r2SCAN+rVV10 predicts that InCp adsorbed on bare β-Ga2O3(010) (coverage 0.73 per nm², intact) (remark: partly dissociated, with a bond stretched by over 18%; the surface is metastable, as it has a lower form) has a shortest C(adsorbate)-Ga(surface) bond length of 2.12 Å, a shortest In(adsorbate)-O(surface) bond length of 2.20 Å, a largest Δd(In-C) on adsorption of 1.746 Å, a maximum adsorption-induced C–C bond length change of 0.059 Å and a largest Δd(C-H) on adsorption of 0.015 Å. r2SCAN+rVV10 predicts that clean In0.5Ga0.5As(110) with adsorbed CO (coverage 0.69 per nm², intact) (remark: the alloy is an ordered stand-in) has a shortest C(adsorbate)-Ga(surface) bond length of 2.19 Å and a largest Δd(C-O) on adsorption of 0.000 Å. r2SCAN+rVV10 gives RuCp2 adsorbed on bare GaAs(110) (coverage 0.74 per nm², intact) a shortest C(adsorbate)-Ga(surface) bond length of 2.63 Å, a largest Δd(Ru-C) on adsorption of -0.016 Å and a maximum adsorption-induced C–C bond length change of 0.014 Å. r2SCAN+rVV10 gives C2H4 on an amorphous InGaZnO4 film surface with [OH] = 6.9 nm⁻² (coverage 0.86 per nm², intact) (remark: one small patch, and a learned potential made the glass; the surface is metastable, as it has a lower form; a bond of the surface opens) a shortest C(adsorbate)-Ga(surface) bond length of 1.97 Å, a shortest C(adsorbate)-O(surface) bond length of 1.44 Å, a maximum adsorption-induced C–C bond length change of 0.202 Å and a largest Δd(C-H) on adsorption of 0.011 Å.